Computed values

Within PBE+D3, a two-dimensional crystal of cadmium fluoride is found to have a valence band maximum below the vacuum level of 8.83 eV.